Calculated properties

We ran TM on neutral O in an interstitial position in hexagonal Ti$_5$Si$_3$N in P6$_3$/mcm (pure-element reservoirs, 36-atom supercell) (remark: doubtful: it includes the strain energy of another functional's geometry) and found that its ΔE$_f$ is -1.9 eV. When an Al-on-In substitution in 2H-InAs (1/18 substitution) is calculated with MACE-MPA-0 (machine-learned potential), the energy of substitution is -0.3 eV. We ran r²SCAN+D3(BJ)-ATM on the (110) surface of orthorhombic Sr$_2$MgBi$_2$ in Cmc2$_1$ (18.8 Å thick) and found that its surface energy is 0.9 J/m2. We ran DFT (PBEsol) on the (110) surface of orthorhombic CoNi$_2$B in Cmcm (10.3 Å thick) and found that its average nearest-neighbor distance is 1.983 Å, its slab thickness between the outermost nuclei is 9.435 Å and its shortest interatomic distance is 1.896 Å. We ran PET-OMat-S (machine-learned potential) on rhombohedral Ag$_5$Cu$_2$ in R$\bar{3}$m and found that its lowest ω$_{opt}$(Γ) (< 0 if imaginary) is 31.06 cm^-1. We ran r²SCAN+D3(BJ) on a 2D slab of monoclinic WMo$_2$S$_5$Te in Cm (3 layers thick) (remark: doubtful) and found that its electron affinity χ is 3.7 eV. When the (11$\bar{2}$0) surface of rhombohedral FeCo$_4$Ni$_2$ in R3m (6.1 Å thick) is calculated with DFT (PBEsol), the total magnetic moment per atom is 1.6 μB per atom. We ran DFT (PBEsol) on Lu2NbVO8 in I-4m2 and found that its mean atomic volume is 13 Å³ per atom.